Relaxed structures from a DFT study of the etch step (*Ge)(*GeH)2Ge(OH) + H2O(g) + H2O(g) → (*Ge)(*GeH)Ge(OH)2 + *GeH2 + H2O(g) (H2O breaking the Ge-Ge chain bond, with a second H2O as the proton's relay) on Ge(110), with one H on each top Ge atom

They can include metastable forms, forms that only their symmetry keeps from distorting, and reference structures, such as a clean host or a free molecule. Many lattices were held, and may come from another functional. Learned potentials proposed many of the starting structures, and made any amorphous part.

A slab (60 Ge, 24 H and 1 O atoms), relaxed in r2SCAN+rVV10 with the first 24 atoms held:
85
Lattice="11.9997 0 0 0 11.3135 0 0 0 25" pbc="T T F"
H 2 0.518 6
H 6 0.518 6
H 10 0.518 6
H 0 3.724 6
H 4 3.724 6
H 8 3.724 6
H 2 6.175 6
H 6 6.175 6
H 10 6.175 6
H 0 9.381 6
H 4 9.381 6
H 8 9.381 6
Ge 2 1.414 7.253
Ge 6 1.414 7.253
Ge 10 1.414 7.253
Ge 0 2.828 7.253
Ge 4 2.828 7.253
Ge 8 2.828 7.253
Ge 2 7.071 7.253
Ge 6 7.071 7.253
Ge 10 7.071 7.253
Ge 0 8.485 7.253
Ge 4 8.485 7.253
Ge 8 8.485 7.253
Ge 1.999 0 9.238
Ge 9.998 0.001 9.239
Ge -0.001 4.242 9.24
Ge 3.998 4.244 9.24
Ge 7.999 4.244 9.239
Ge 1.998 5.658 9.239
Ge 5.999 5.658 9.238
Ge 10 5.657 9.238
Ge 3.998 9.898 9.239
Ge 8 9.899 9.241
Ge 11.998 9.9 9.239
Ge 5.998 11.312 9.233
Ge 1.998 1.415 11.235
Ge 5.996 1.417 11.225
Ge 9.997 1.414 11.238
Ge 3.996 2.835 11.242
Ge 7.997 2.832 11.24
Ge 11.997 2.832 11.241
Ge 1.995 7.07 11.237
Ge 6 7.069 11.237
Ge 9.999 7.066 11.237
Ge 3.997 8.484 11.237
Ge 8 8.487 11.241
Ge 11.996 8.49 11.241
Ge 2 0.005 13.235
Ge 6.005 0 13.218
Ge 9.999 0.006 13.24
Ge 0.001 4.241 13.243
Ge 3.998 4.247 13.243
Ge 7.999 4.238 13.244
Ge 1.998 5.662 13.239
Ge 6.001 5.659 13.238
Ge 10 5.655 13.235
Ge 0 9.903 13.24
Ge 4.001 9.906 13.228
Ge 8.005 9.898 13.242
Ge 2 1.43 15.215
Ge 6.007 1.44 15.196
Ge 10.003 1.421 15.228
Ge -0.001 2.812 15.223
Ge 3.994 2.824 15.229
Ge 8.011 2.817 15.235
Ge 2.001 7.091 15.22
Ge 6.01 7.09 15.216
Ge 10.001 7.082 15.212
Ge 4.007 8.472 15.202
Ge 8.008 8.479 15.228
Ge 11.999 8.473 15.218
H 2.001 0.517 16.468
H 10.012 0.512 16.48
H 0.008 3.718 16.479
H 3.99 3.726 16.488
H 8.002 3.726 16.488
H 2.012 6.184 16.475
H 5.993 6.183 16.472
H 10.008 6.172 16.466
H 4.004 9.387 16.462
H 8.011 9.382 16.482
H 11.996 9.377 16.476
O 6.116 0.396 16.668
H 5.403 11.059 16.692

A slab (60 Ge, 28 H and 3 O atoms), relaxed in r2SCAN+rVV10 with the first 24 atoms held:
91
Lattice="11.9997 0 0 0 11.3135 0 0 0 27.5" pbc="T T F"
H 2 0.518 6
H 6 0.518 6
H 10 0.518 6
H 0 3.724 6
H 4 3.724 6
H 8 3.724 6
H 2 6.175 6
H 6 6.175 6
H 10 6.175 6
H 0 9.381 6
H 4 9.381 6
H 8 9.381 6
Ge 2 1.414 7.253
Ge 6 1.414 7.253
Ge 10 1.414 7.253
Ge 0 2.828 7.253
Ge 4 2.828 7.253
Ge 8 2.828 7.253
Ge 2 7.071 7.253
Ge 6 7.071 7.253
Ge 10 7.071 7.253
Ge 0 8.485 7.253
Ge 4 8.485 7.253
Ge 8 8.485 7.253
Ge 1.998 0 9.238
Ge 9.999 0 9.238
Ge -0.001 4.246 9.237
Ge 3.997 4.246 9.234
Ge 7.997 4.247 9.236
Ge 1.998 5.659 9.24
Ge 5.996 5.658 9.239
Ge 9.998 5.658 9.239
Ge 0 9.9 9.237
Ge 3.995 9.898 9.239
Ge 7.999 9.9 9.235
Ge 5.997 11.308 9.232
Ge 1.996 1.411 11.232
Ge 5.994 1.418 11.218
Ge 10.001 1.414 11.233
Ge -0.001 2.833 11.235
Ge 3.993 2.831 11.227
Ge 7.999 2.829 11.23
Ge 1.996 7.058 11.247
Ge 5.988 7.062 11.242
Ge 10 7.07 11.236
Ge 0.001 8.486 11.235
Ge 3.991 8.485 11.239
Ge 7.992 8.479 11.228
Ge 1.994 0.017 13.242
Ge 5.982 0.006 13.215
Ge 0 4.231 13.245
Ge 7.999 4.247 13.227
Ge 2.008 5.637 13.245
Ge 5.977 5.633 13.234
Ge 10.004 5.657 13.235
Ge 0.002 9.898 13.236
Ge 3.984 9.898 13.24
Ge 7.988 9.906 13.215
Ge 9.997 11.311 13.228
Ge 3.994 4.186 13.257
Ge 10.002 1.415 15.212
Ge 5.993 1.451 15.195
Ge -0.001 2.802 15.226
Ge 8.015 2.816 15.205
Ge 1.995 7.073 15.221
Ge 5.98 7.083 15.201
Ge 9.996 7.088 15.215
Ge -0.001 8.471 15.218
Ge 3.982 8.477 15.226
Ge 7.988 8.465 15.187
Ge 1.981 1.396 15.259
Ge 3.962 2.794 15.289
H 3.962 3.834 16.419
H 1.938 0.452 16.476
H 9.983 0.505 16.466
H 8.031 3.716 16.466
H 11.974 3.708 16.482
H 1.994 6.181 16.487
H 6.004 6.187 16.474
H 9.971 6.184 16.473
H 3.991 9.377 16.484
H 7.977 9.378 16.45
H 11.993 9.371 16.478
H 6.624 10.929 16.532
O 6.009 0.352 16.649
H 4.605 0.915 17.82
H 5.671 4.486 17.88
O 3.971 1.612 18.048
H 4.536 2.335 18.363
H 6.724 3.508 18.383
O 5.824 3.806 18.547

A slab (60 Ge, 28 H and 3 O atoms), relaxed in r2SCAN+rVV10 with the first 24 atoms held:
91
Lattice="11.9997 0 0 0 11.3135 0 0 0 27.5" pbc="T T F"
H 2 0.518 6
H 6 0.518 6
H 10 0.518 6
H 0 3.724 6
H 4 3.724 6
H 8 3.724 6
H 2 6.175 6
H 6 6.175 6
H 10 6.175 6
H 0 9.381 6
H 4 9.381 6
H 8 9.381 6
Ge 2 1.414 7.253
Ge 6 1.414 7.253
Ge 10 1.414 7.253
Ge 0 2.828 7.253
Ge 4 2.828 7.253
Ge 8 2.828 7.253
Ge 2 7.071 7.253
Ge 6 7.071 7.253
Ge 10 7.071 7.253
Ge 0 8.485 7.253
Ge 4 8.485 7.253
Ge 8 8.485 7.253
Ge 9.989 0.003 9.231
Ge 0.003 4.239 9.233
Ge 4.009 4.24 9.233
Ge 7.995 4.237 9.247
Ge 2.003 5.657 9.235
Ge 6.003 5.661 9.238
Ge 10.001 5.651 9.233
Ge 4.008 9.905 9.235
Ge 7.997 9.9 9.246
Ge 11.984 9.911 9.226
Ge 2 11.301 9.229
Ge 6 0.008 9.264
Ge 2.006 1.387 11.225
Ge 9.997 1.396 11.236
Ge 0.01 2.801 11.212
Ge 3.993 2.814 11.219
Ge 7.997 2.809 11.245
Ge 1.98 7.132 11.186
Ge 6.013 7.08 11.228
Ge 9.999 7.057 11.229
Ge 4.012 8.501 11.233
Ge 8.014 8.488 11.248
Ge 11.979 8.518 11.226
Ge 6.003 1.396 11.302
Ge 3.918 4.338 13.112
Ge 2.036 0.003 13.249
Ge 0.019 4.231 13.178
Ge 7.955 4.206 13.247
Ge 9.997 5.584 13.184
Ge 1.946 5.738 13.158
Ge 5.971 5.651 13.202
Ge 0.015 9.911 13.246
Ge 10.004 11.308 13.246
Ge 8.029 9.836 13.3
Ge 4.014 9.872 13.266
Ge 6.023 11.267 13.321
Ge 2.077 1.461 15.206
Ge 10.075 1.493 15.174
Ge 0.08 2.841 15.171
Ge 3.765 3.191 15.208
Ge 5.995 7.006 15.217
Ge 10.053 6.962 15.16
Ge 1.987 7.081 15.197
Ge 8.049 8.304 15.233
Ge 4.015 8.424 15.228
Ge 11.981 8.447 15.195
Ge 8.052 2.859 15.297
H 5.242 2.83 15.43
Ge 6.443 1.01 15.536
H 3.419 4.183 16.325
H 10.133 0.583 16.441
H 0.053 3.754 16.422
H 1.946 6.142 16.424
H 5.959 6.058 16.44
H 10.113 6.056 16.416
H 2.082 0.614 16.494
H 8.097 3.771 16.532
H 4.011 9.329 16.486
H 11.927 9.327 16.47
O 7.365 11.143 16.543
H 8.324 11.233 16.486
H 8.156 9.011 16.592
O 5.024 0.876 16.674
H 5.226 0.105 17.224
H 5.332 2.359 17.83
O 5.641 3.196 18.22
H 5.953 2.959 19.098

A slab (60 Ge, 28 H and 3 O atoms), relaxed in r2SCAN+rVV10 with the first 24 atoms held:
91
Lattice="11.9997 0 0 0 11.3135 0 0 0 27.5" pbc="T T F"
H 2 0.518 6
H 6 0.518 6
H 10 0.518 6
H 0 3.724 6
H 4 3.724 6
H 8 3.724 6
H 2 6.175 6
H 6 6.175 6
H 10 6.175 6
H 0 9.381 6
H 4 9.381 6
H 8 9.381 6
Ge 2 1.414 7.253
Ge 6 1.414 7.253
Ge 10 1.414 7.253
Ge 0 2.828 7.253
Ge 4 2.828 7.253
Ge 8 2.828 7.253
Ge 2 7.071 7.253
Ge 6 7.071 7.253
Ge 10 7.071 7.253
Ge 0 8.485 7.253
Ge 4 8.485 7.253
Ge 8 8.485 7.253
Ge 2 0 9.239
Ge 10 0 9.237
Ge 3.996 4.245 9.236
Ge 7.995 4.243 9.238
Ge 11.996 4.243 9.236
Ge 1.996 5.658 9.238
Ge 5.997 5.658 9.239
Ge 9.996 5.656 9.238
Ge 0 9.902 9.236
Ge 3.999 9.898 9.238
Ge 8.002 9.899 9.237
Ge 6.001 11.31 9.232
Ge 2.001 1.409 11.238
Ge 5.999 1.409 11.225
Ge 9.998 1.411 11.233
Ge 0 2.827 11.23
Ge 3.999 2.829 11.231
Ge 7.997 2.829 11.235
Ge 1.998 7.071 11.232
Ge 6 7.068 11.238
Ge 10 7.065 11.235
Ge 3.998 8.486 11.237
Ge 8.002 8.484 11.233
Ge 11.998 8.488 11.233
Ge 0.004 4.242 13.225
Ge 4.001 4.245 13.227
Ge 7.997 4.236 13.24
Ge 2 5.66 13.23
Ge 6.001 5.662 13.243
Ge 10.001 5.652 13.233
Ge 0.001 9.894 13.237
Ge 3.996 9.885 13.246
Ge 8.003 9.888 13.239
Ge 2.002 11.31 13.238
Ge 5.998 11.292 13.211
Ge 9.999 11.309 13.229
Ge 2.003 1.426 15.217
Ge 5.984 1.424 15.167
Ge 10.008 1.44 15.195
Ge 0.011 2.822 15.207
Ge 3.99 2.825 15.21
Ge 7.997 2.81 15.228
Ge 2.002 7.077 15.215
Ge 5.999 7.087 15.227
Ge 10 7.073 15.214
Ge 0.001 8.46 15.212
Ge 3.996 8.47 15.235
Ge 8.005 8.465 15.222
H 10.051 0.518 16.448
H 1.994 0.527 16.479
H -0.001 3.723 16.467
H 4.004 3.721 16.465
H 8.003 3.704 16.485
H 1.989 6.162 16.466
H 6.004 6.171 16.476
H 10.008 6.164 16.469
H 0 9.365 16.471
H 3.978 9.374 16.488
H 8.031 9.364 16.481
O 5.926 0.265 16.559
H 5.627 0.764 17.353
H 7.469 11.296 17.627
H 8.866 0.383 18.131
O 7.979 0.171 18.44
O 5.85 1.825 18.791
H 6.718 1.391 18.932
H 5.364 1.72 19.613

A slab (60 Ge, 28 H and 3 O atoms), relaxed in r2SCAN+rVV10 with the first 24 atoms held:
91
Lattice="11.9997 0 0 0 11.3135 0 0 0 27.5" pbc="T T F"
H 2 0.518 6
H 6 0.518 6
H 10 0.518 6
H 0 3.724 6
H 4 3.724 6
H 8 3.724 6
H 2 6.175 6
H 6 6.175 6
H 10 6.175 6
H 0 9.381 6
H 4 9.381 6
H 8 9.381 6
Ge 2 1.414 7.253
Ge 6 1.414 7.253
Ge 10 1.414 7.253
Ge 0 2.828 7.253
Ge 4 2.828 7.253
Ge 8 2.828 7.253
Ge 2 7.071 7.253
Ge 6 7.071 7.253
Ge 10 7.071 7.253
Ge 0 8.485 7.253
Ge 4 8.485 7.253
Ge 8 8.485 7.253
Ge 2 0 9.239
Ge 10 0 9.238
Ge 3.996 4.245 9.236
Ge 7.997 4.245 9.236
Ge 11.996 4.244 9.236
Ge 1.997 5.658 9.238
Ge 5.997 5.657 9.238
Ge 9.997 5.658 9.238
Ge 0 9.901 9.237
Ge 3.999 9.898 9.239
Ge 8.002 9.899 9.238
Ge 6.001 11.309 9.231
Ge 2.001 1.409 11.238
Ge 6.001 1.409 11.223
Ge 10 1.409 11.235
Ge 0 2.826 11.23
Ge 4.001 2.827 11.229
Ge 8 2.827 11.23
Ge 1.998 7.069 11.234
Ge 5.999 7.072 11.234
Ge 9.999 7.069 11.234
Ge 0 8.487 11.233
Ge 3.997 8.488 11.241
Ge 8.001 8.489 11.237
Ge 4 4.24 13.227
Ge 7.999 4.237 13.233
Ge 11.998 4.235 13.229
Ge 1.997 5.653 13.229
Ge 6 5.657 13.231
Ge 10 5.653 13.229
Ge -0.001 9.892 13.239
Ge 3.999 9.895 13.247
Ge 8 9.895 13.242
Ge 1.999 11.312 13.24
Ge 6 11.308 13.215
Ge 9.999 11.31 13.236
Ge 1.995 1.429 15.219
Ge 5.994 1.406 15.196
Ge 10.002 1.419 15.219
Ge 3.995 2.813 15.207
Ge 8.002 2.804 15.212
Ge 11.994 2.814 15.212
Ge 2.002 7.073 15.211
Ge 5.998 7.106 15.199
Ge 9.994 7.075 15.21
Ge 3.988 8.478 15.234
Ge 8.007 8.481 15.231
Ge 11.998 8.456 15.213
H 3.968 3.736 16.448
O 5.995 0.197 16.512
H 1.996 0.528 16.481
H 10.012 0.509 16.472
H 8.031 3.724 16.459
H 11.99 3.725 16.466
H 1.996 6.161 16.465
H 6.002 6.185 16.457
H 10.001 6.162 16.465
H 0.001 9.358 16.473
H 3.978 9.368 16.496
H 8.013 9.377 16.489
H 5.727 0.622 17.359
H 5.641 4.665 17.715
O 5.934 4.23 18.527
H 6.894 4.302 18.501
H 5.418 2.537 18.692
O 5.235 1.576 18.75
H 4.338 1.496 19.086

A slab (60 Ge, 28 H and 3 O atoms), relaxed in r2SCAN+rVV10 with the first 24 atoms held:
91
Lattice="11.9997 0 0 0 11.3135 0 0 0 27.5" pbc="T T F"
H 2 0.518 6
H 6 0.518 6
H 10 0.518 6
H 0 3.724 6
H 4 3.724 6
H 8 3.724 6
H 2 6.175 6
H 6 6.175 6
H 10 6.175 6
H 0 9.381 6
H 4 9.381 6
H 8 9.381 6
Ge 2 1.414 7.253
Ge 6 1.414 7.253
Ge 10 1.414 7.253
Ge 0 2.828 7.253
Ge 4 2.828 7.253
Ge 8 2.828 7.253
Ge 2 7.071 7.253
Ge 6 7.071 7.253
Ge 10 7.071 7.253
Ge 0 8.485 7.253
Ge 4 8.485 7.253
Ge 8 8.485 7.253
Ge 1.999 0.001 9.238
Ge 10 0 9.238
Ge 3.996 4.245 9.237
Ge 7.998 4.245 9.234
Ge 11.998 4.244 9.236
Ge 1.997 5.658 9.239
Ge 5.998 5.656 9.238
Ge 9.998 5.657 9.238
Ge -0.001 9.901 9.236
Ge 3.999 9.901 9.235
Ge 8.002 9.899 9.238
Ge 6.001 11.309 9.232
Ge 2 1.41 11.235
Ge 6 1.413 11.22
Ge 10 1.41 11.237
Ge 0.001 2.83 11.234
Ge 3.999 2.831 11.233
Ge 8 2.828 11.228
Ge 1.996 7.07 11.236
Ge 5.999 7.064 11.237
Ge 9.998 7.065 11.235
Ge 3.999 8.483 11.229
Ge 7.998 8.484 11.236
Ge 11.996 8.487 11.233
Ge 0 4.237 13.237
Ge 3.998 4.24 13.235
Ge 7.997 4.233 13.228
Ge 1.999 5.661 13.238
Ge 6.001 5.656 13.239
Ge 9.999 5.651 13.232
Ge 4 9.898 13.226
Ge 8 9.887 13.244
Ge 11.998 9.892 13.236
Ge 1.998 11.31 13.232
Ge 6.004 11.31 13.215
Ge 9.996 11.307 13.236
Ge 1.996 1.42 15.213
Ge 9.993 1.421 15.216
Ge 5.999 1.472 15.166
Ge 3.976 2.831 15.229
Ge 8.017 2.834 15.228
Ge 11.995 2.806 15.216
Ge 2.001 7.088 15.223
Ge 6.01 7.063 15.234
Ge 9.999 7.073 15.214
Ge 4.016 8.461 15.2
Ge 8.001 8.461 15.226
Ge 11.995 8.466 15.215
H 1.996 0.51 16.469
H 9.996 0.518 16.477
H 0.001 3.709 16.475
H 3.984 3.724 16.48
H 8.026 3.758 16.453
H 2.012 6.181 16.479
H 5.997 6.151 16.481
H 10.008 6.164 16.468
H 4.013 9.386 16.456
H 8.013 9.368 16.48
H 11.991 9.373 16.472
O 6.101 0.378 16.634
H 5.394 11.034 16.653
H 6.866 1.076 18.051
O 6.215 4.158 18.233
H 6.651 3.312 18.454
H 8.221 1.397 18.726
O 7.292 1.642 18.729
H 5.749 4.403 19.037

A slab (60 Ge, 28 H and 3 O atoms), relaxed in r2SCAN+rVV10 with the first 24 atoms held:
91
Lattice="11.9997 0 0 0 11.3135 0 0 0 27.5" pbc="T T F"
H 2 0.518 6
H 6 0.518 6
H 10 0.518 6
H 0 3.724 6
H 4 3.724 6
H 8 3.724 6
H 2 6.175 6
H 6 6.175 6
H 10 6.175 6
H 0 9.381 6
H 4 9.381 6
H 8 9.381 6
Ge 2 1.414 7.253
Ge 6 1.414 7.253
Ge 10 1.414 7.253
Ge 0 2.828 7.253
Ge 4 2.828 7.253
Ge 8 2.828 7.253
Ge 2 7.071 7.253
Ge 6 7.071 7.253
Ge 10 7.071 7.253
Ge 0 8.485 7.253
Ge 4 8.485 7.253
Ge 8 8.485 7.253
Ge 10.001 0.001 9.237
Ge 4 4.247 9.234
Ge 8.001 4.245 9.237
Ge 11.999 4.245 9.236
Ge 1.998 5.658 9.238
Ge 6.001 5.658 9.239
Ge 9.999 5.659 9.239
Ge 4.001 9.899 9.236
Ge 8.004 9.899 9.238
Ge 11.998 9.9 9.237
Ge 2 11.312 9.238
Ge 6.002 11.309 9.233
Ge 1.999 1.412 11.233
Ge 6.004 1.419 11.219
Ge 10 1.411 11.232
Ge -0.001 2.831 11.232
Ge 3.999 2.831 11.228
Ge 8.004 2.833 11.234
Ge 1.996 7.072 11.233
Ge 6.008 7.062 11.241
Ge 9.997 7.058 11.245
Ge 4.004 8.479 11.229
Ge 8.004 8.486 11.236
Ge 11.994 8.486 11.234
Ge 1.999 0 13.232
Ge 10.005 0.016 13.238
Ge 11.996 4.235 13.238
Ge 3.997 4.256 13.218
Ge 6.018 5.642 13.239
Ge 9.985 5.637 13.244
Ge 1.99 5.662 13.232
Ge 4.001 9.9 13.221
Ge 8.013 9.898 13.238
Ge 11.996 9.898 13.234
Ge 6.009 11.309 13.21
Ge 7.997 4.188 13.271
Ge 1.998 1.425 15.214
Ge 5.994 1.447 15.178
Ge 10.022 1.401 15.248
Ge 0.001 2.813 15.221
Ge 3.983 2.829 15.195
Ge 1.99 7.085 15.217
Ge 6.013 7.079 15.214
Ge 9.999 7.074 15.218
Ge 4.005 8.455 15.189
Ge 8.009 8.474 15.221
Ge 11.99 8.473 15.216
Ge 8.029 2.787 15.304
H 3.985 3.733 16.449
H 10.092 0.445 16.454
H 2.017 0.519 16.471
H 0.017 3.722 16.474
H 8.002 3.778 16.475
H 2.007 6.18 16.473
H 5.997 6.183 16.478
H 10.004 6.177 16.481
H 4.006 9.372 16.452
H 8.007 9.378 16.479
H 11.987 9.376 16.475
H 5.312 10.907 16.487
O 5.903 0.343 16.65
H 7.735 0.64 17.767
O 8.187 1.444 18.054
H 5.412 1.489 18.069
H 7.469 1.937 18.486
H 4.936 2.892 18.491
O 5.518 2.173 18.755

A slab (60 Ge, 26 H and 2 O atoms), relaxed in r2SCAN+rVV10 with the first 24 atoms held:
88
Lattice="11.9997 0 0 0 11.3135 0 0 0 27.5" pbc="T T F"
H 2 0.518 6
H 6 0.518 6
H 10 0.518 6
H 0 3.724 6
H 4 3.724 6
H 8 3.724 6
H 2 6.175 6
H 6 6.175 6
H 10 6.175 6
H 0 9.381 6
H 4 9.381 6
H 8 9.381 6
Ge 2 1.414 7.253
Ge 6 1.414 7.253
Ge 10 1.414 7.253
Ge 0 2.828 7.253
Ge 4 2.828 7.253
Ge 8 2.828 7.253
Ge 2 7.071 7.253
Ge 6 7.071 7.253
Ge 10 7.071 7.253
Ge 0 8.485 7.253
Ge 4 8.485 7.253
Ge 8 8.485 7.253
Ge 2.011 0.005 9.23
Ge 4.004 4.233 9.247
Ge 7.99 4.236 9.234
Ge 11.993 4.237 9.232
Ge 1.996 5.643 9.228
Ge 5.996 5.659 9.238
Ge 9.994 5.656 9.235
Ge 0.015 9.914 9.225
Ge 4.005 9.904 9.242
Ge 7.992 9.905 9.236
Ge 9.999 11.303 9.231
Ge 6.003 0.015 9.271
Ge 2.001 1.395 11.239
Ge 9.991 1.391 11.229
Ge 4.004 2.807 11.247
Ge 8.005 2.825 11.232
Ge 11.99 2.802 11.212
Ge 1.996 7.05 11.219
Ge 5.986 7.081 11.227
Ge 10.022 7.14 11.177
Ge 0.024 8.517 11.219
Ge 3.978 8.479 11.232
Ge 7.988 8.503 11.235
Ge 5.997 1.392 11.327
Ge 8.112 4.377 13.11
Ge 4.046 4.209 13.244
Ge 11.991 4.238 13.175
Ge 2.011 5.593 13.185
Ge 6.033 5.654 13.204
Ge 10.081 5.763 13.155
Ge 11.981 9.895 13.247
Ge 1.984 11.302 13.247
Ge 9.97 11.31 13.246
Ge 3.951 9.82 13.279
Ge 7.982 9.875 13.269
Ge 5.949 11.236 13.337
H 6.812 2.359 14.702
Ge 8.143 3.034 15.09
Ge 1.924 1.488 15.178
Ge 9.958 1.455 15.204
Ge 11.934 2.853 15.171
Ge 1.949 6.964 15.17
Ge 6.003 7.025 15.209
Ge 10.009 7.078 15.204
Ge 3.945 8.316 15.225
Ge 0.016 8.442 15.209
Ge 7.989 8.432 15.234
Ge 3.949 2.842 15.277
Ge 5.55 0.995 15.554
H 7.917 3.827 16.379
H 11.963 3.763 16.424
H 1.894 6.051 16.42
H 6.027 6.09 16.444
H 10.03 6.101 16.405
H 1.872 0.587 16.451
H 9.924 0.623 16.502
H 3.882 3.762 16.513
H 0.077 9.334 16.475
H 7.99 9.336 16.49
H 3.86 9.066 16.562
H 3.687 11.276 16.597
O 6.977 1.011 16.656
O 4.647 11.195 16.658
H 6.718 0.491 17.429

A slab (60 Ge, 26 H and 2 O atoms), relaxed in r2SCAN+rVV10 with the first 24 atoms held:
88
Lattice="11.9997 0 0 0 11.3135 0 0 0 27.5" pbc="T T F"
H 2 0.518 6
H 6 0.518 6
H 10 0.518 6
H 0 3.724 6
H 4 3.724 6
H 8 3.724 6
H 2 6.175 6
H 6 6.175 6
H 10 6.175 6
H 0 9.381 6
H 4 9.381 6
H 8 9.381 6
Ge 2 1.414 7.253
Ge 6 1.414 7.253
Ge 10 1.414 7.253
Ge 0 2.828 7.253
Ge 4 2.828 7.253
Ge 8 2.828 7.253
Ge 2 7.071 7.253
Ge 6 7.071 7.253
Ge 10 7.071 7.253
Ge 0 8.485 7.253
Ge 4 8.485 7.253
Ge 8 8.485 7.253
Ge 2.011 0.005 9.23
Ge 4.004 4.232 9.249
Ge 7.989 4.236 9.234
Ge 11.993 4.237 9.232
Ge 1.997 5.643 9.228
Ge 5.995 5.658 9.238
Ge 9.994 5.655 9.234
Ge 0.015 9.914 9.224
Ge 4.006 9.904 9.242
Ge 7.991 9.906 9.235
Ge 9.998 11.303 9.23
Ge 6.003 0.015 9.272
Ge 2 1.395 11.238
Ge 9.989 1.391 11.228
Ge 4.003 2.806 11.249
Ge 8.004 2.825 11.232
Ge 11.989 2.801 11.211
Ge 1.996 7.049 11.219
Ge 5.985 7.08 11.227
Ge 10.021 7.139 11.176
Ge 0.023 8.516 11.217
Ge 3.978 8.479 11.232
Ge 7.986 8.503 11.234
Ge 5.997 1.392 11.33
Ge 8.111 4.376 13.11
Ge 4.045 4.206 13.248
Ge 11.99 4.239 13.173
Ge 2.011 5.592 13.185
Ge 6.031 5.652 13.203
Ge 10.08 5.762 13.153
Ge 11.981 9.894 13.245
Ge 1.985 11.299 13.245
Ge 9.97 11.31 13.245
Ge 3.954 9.82 13.28
Ge 7.983 9.875 13.27
Ge 5.95 11.241 13.346
H 6.79 2.399 14.751
Ge 8.144 3.046 15.101
Ge 1.916 1.484 15.174
Ge 9.952 1.457 15.202
Ge 11.929 2.855 15.168
Ge 1.951 6.965 15.169
Ge 6.003 7.025 15.207
Ge 10.01 7.076 15.203
Ge 3.947 8.318 15.226
Ge 0.016 8.442 15.208
Ge 7.991 8.43 15.234
Ge 3.941 2.837 15.281
Ge 5.548 0.993 15.569
H 1.853 0.581 16.444
H 11.962 3.763 16.422
H 7.957 3.855 16.387
H 1.897 6.053 16.419
H 6.025 6.089 16.442
H 10.033 6.099 16.405
H 9.923 0.624 16.499
H 3.87 3.757 16.517
H 0.076 9.334 16.474
H 7.993 9.332 16.492
H 3.866 9.068 16.564
H 3.686 11.259 16.596
O 6.98 0.996 16.664
O 4.645 11.205 16.686
H 6.723 0.479 17.438

A slab (60 Ge, 26 H and 2 O atoms), relaxed in r2SCAN+rVV10 with the first 24 atoms held:
88
Lattice="11.9997 0 0 0 11.3135 0 0 0 27.5" pbc="T T F"
H 2 0.518 6
H 6 0.518 6
H 10 0.518 6
H 0 3.724 6
H 4 3.724 6
H 8 3.724 6
H 2 6.175 6
H 6 6.175 6
H 10 6.175 6
H 0 9.381 6
H 4 9.381 6
H 8 9.381 6
Ge 2 1.414 7.253
Ge 6 1.414 7.253
Ge 10 1.414 7.253
Ge 0 2.828 7.253
Ge 4 2.828 7.253
Ge 8 2.828 7.253
Ge 2 7.071 7.253
Ge 6 7.071 7.253
Ge 10 7.071 7.253
Ge 0 8.485 7.253
Ge 4 8.485 7.253
Ge 8 8.485 7.253
Ge 2.011 0.009 9.236
Ge 4.003 4.232 9.25
Ge 7.989 4.236 9.233
Ge 11.993 4.237 9.231
Ge 1.996 5.643 9.228
Ge 5.995 5.658 9.238
Ge 9.994 5.656 9.235
Ge 0.017 9.915 9.223
Ge 4.005 9.908 9.238
Ge 7.991 9.907 9.234
Ge 10 11.302 9.23
Ge 6.002 0.018 9.277
Ge 9.992 1.391 11.226
Ge 8.006 2.822 11.229
Ge 11.99 2.804 11.212
Ge 1.996 7.051 11.218
Ge 5.987 7.08 11.226
Ge 10.024 7.144 11.176
Ge 0.026 8.521 11.218
Ge 3.979 8.479 11.224
Ge 7.988 8.505 11.234
Ge 1.999 1.395 11.251
Ge 5.994 1.395 11.338
Ge 3.999 2.81 11.253
Ge 8.12 4.372 13.102
Ge 10.084 5.764 13.15
Ge 9.972 0.003 13.246
Ge 11.99 4.237 13.176
Ge 2.01 5.591 13.182
Ge 6.036 5.637 13.191
Ge 11.984 9.902 13.244
Ge 1.979 0.007 13.275
Ge 4.042 4.202 13.256
Ge 3.945 9.837 13.259
Ge 7.985 9.879 13.267
Ge 5.948 11.24 13.36
H 6.812 2.359 14.685
Ge 8.14 3.032 15.082
Ge 1.926 1.47 15.238
Ge 9.963 1.464 15.2
Ge 11.947 2.851 15.169
Ge 1.931 6.964 15.167
Ge 6.024 7.009 15.191
Ge 10.013 7.076 15.201
Ge 3.954 8.277 15.161
Ge 7.996 8.434 15.23
Ge 0.009 8.454 15.209
Ge 3.938 2.84 15.293
Ge 5.538 1.006 15.581
H 7.914 3.84 16.36
H 11.942 3.776 16.412
H 1.91 6.064 16.427
H 6.02 6.091 16.437
H 10.032 6.102 16.405
H 4.272 10.47 16.445
H 1.824 0.581 16.495
H 9.919 0.625 16.492
H 3.892 3.781 16.514
H 3.868 8.999 16.535
H 0.073 9.338 16.478
H 7.979 9.331 16.492
O 4.546 0.038 16.736
O 6.956 1.098 16.696
H 6.705 0.571 17.467
